Computed values

(110) CdNZr3 surface in Pm-3m, cubic
functional: r²SCAN
surface energy γ: 2.10 J/m²

Er4CuS3 in Cmmm, (010) surface
functional: r²SCAN
surface energy γ: 0.84 J/m²